Simulation summary

The etch step NF3(g) → F (on 3 Cu) + NF2 (on 1 Cu) (NF3 breaking its N-F bond) on bare Cu(111) (0.88 nm² cell) was studied in r2SCAN+rVV10 (remark: a structure isn't fully relaxed), where its F-N distance at the transition state (a bond that the reaction breaks) equals 1.61 Å and its lower bound on the transition state's imaginary frequency equals 454 cm-1.